compound	case	method	remark	result
La+Ta co-substituted Hf$_{0.5}$Zr$_{0.5}$O$_2$ with the tetragonal P42/nmc structure (cation-site fractions: 6.25% La, 6.25% Ta)	in-plane lattice fixed to the polar phase's (001) plane at +2% biaxial strain, most stable orientation of this phase, one Hf$_{14}$Zr$_{14}$La$_2$Ta$_2$O$_{64}$ special quasirandom structure	r2SCAN+rVV10	the tetragonal cell is distorted, and is tetragonal only on average	effective number of nearest neighbors of La 6.9; mean bond distance of La to its bonded neighbours 2.379 Å; effective number of nearest neighbors of Hf 6.4; mean bond distance of Hf to its bonded neighbours 2.118 Å; effective number of nearest neighbors of Zr 6.3; mean bond distance of Zr to its bonded neighbours 2.129 Å
SrHfO$_3$ perovskite with combined La_Sr and K_Sr substitution (1 and 1 per 8 f.u.)	cell relaxed to zero stress, most favorable configuration found, in space group Pm	r2SCAN+rVV10	not checked against measurements	effective number of neighbours coordinating lanthanum 8; greatest distance of any La atom from its ideal site 0.20 Å; average K–ligand bond length 2.860 Å; shortest K–X bond (X = any bonded atom) 2.648 Å; effective number of neighbours coordinating potassium 9.5; greatest distance of any K atom from its ideal site 0.07 Å